Simulation summary

β-Si3N4(0001) covered with NH2 (6.0 nm⁻²) and NH (6.0 nm⁻²), band of the symmetric N-C stretch of CH3 bonded to N (mixed with the rock of CH3 bonded to N; 2 modes per cell) at the reacting site after the step N-H* + SiMe2(NMe2)2 → N-SiMe(NMe2)2* + CH4, cell area 1.5 nm² by r²SCAN+rVV10 (remark: such values missed their lab check in r2SCAN+rVV10; the product may have lower forms) -> intensity-weighted centroid of the harmonic frequencies 997 cm⁻¹, harmonic band position after H → D exchange 848 cm⁻¹
gas-phase reaction Ni(O)H⁻ → NiH + O⁻ by ωB97M-V//ωB97X-D3(BJ) (remark: not checked against measurements) -> D(0 K) 4.06 eV
α-cristobalite SiO2(101) slab with single (Q3) silanols at a coverage of 4.9 nm⁻², Ta atom (in C8H24N4Ta; bonded to 4 N, and to O of the surface) of the adsorbed product of the step O-H* + Ta(NMe2)5 → O-Ta(NMe2)4* + HNMe2, at a coverage of 0.61/nm² by PBEsol ΔSCF on r²SCAN+rVV10 geometries (remark: its lab check passed, but had no case like this; its calibration, in a metal, may not carry over; the product may have lower forms; less sure for a transition metal in a compound) -> EB(Ta 4f7/2) (adsorbate-free surface E_vac = 0, calibrated to one experimental line) 29.77 eV
MnP-type MoAs, at the r2SCAN equilibrium geometry, lattice constants ordered b < a < c by DFT-PBEsol -> mean Fermi velocity vF 3.39 ×10⁵ m/s